DFT results

r2SCAN+rVV10 gives an unsupported (101) nanosheet comprising 6 cationic layers of t-ZrO₂ (P42/nmc) (indexed on a 3.6 × 3.6 × 5.2 Å cell, with 2 H2O taken up on each face, doped with 1 Ge for Zr per 45 Å² cell, dopants in the second cation layer) (remark: not checked against measurements) an ECN_av(Ge) of 4.0, an average bond length around germanium of 1.799 Å, an average net Bader charge per Ge atom of 2.46 e and an average change in bond vectors far from the dopants of 0.03 Å.
r2SCAN+rVV10 predicts that a freestanding Hf₀.₅Zr₀.₅O₂ membrane with (001) faces and 6 cation layers, derived from the monoclinic P21/c polymorph (Hf and Zr in alternate planes, 2×1 cell, bare, doped with 1 Ge for Hf per 53 Å² cell, dopants in the outermost cation layer at the face with the lower vacuum level before doping) (remark: not checked against measurements; includes a lasting rearrangement of the host) has an ECN_av(Ge) of 3.9, an average bond length around germanium of 1.774 Å, an average net Bader charge per Ge atom of 2.38 e and an average change in bond vectors far from the dopants of 0.02 Å.